First-principles data

compound; symmetry; case; method; remark; no. of unpaired e⁻ (charge +1); no. of unpaired e⁻ (charge 0)
Ba₂LaTaO₆; P2₁/c; substitutional Y impurity at the Ba site; r2SCAN with HSE06 band edges; further charges may be stable; 0.00; 1